Computed values

Task: estimate the DFT (r2SCAN) result for Sc at the [1-10] Σ11 (332) symmetric tilt grain boundary in bcc Mo (Mo substitutional site, 1.9 Å off the boundary plane, 1 solute/0.93 nm²) (remark: this method missed its lab check).
Answer: E_seg relative to a substitutional site in bulk Mo (negative if bound) 0.52 eV